Computed values

r2SCAN+rVV10//rev-vdW-DF2 run on cyclo[CH2CH2CH2CHCH] adsorbed on Si-terminated MnP-type RhSi(011) (axes b < a < c) (remark: the same calculation in rev-vdW-DF2 missed its lab check) finished: adsorbate binding energy (negative = attractive) = -1.22 eV, energy of formation from CH4(g) and H2(g) = 4.20 eV